formula  space group  system  method  result
Ca5Ge2N6  #15  -  r²SCAN  bulk modulus 90 GPa
Th-Rh compound Th5Rh2  #15  (30-1) surface  r²SCAN  surface energy per unit area 1.2 J m-2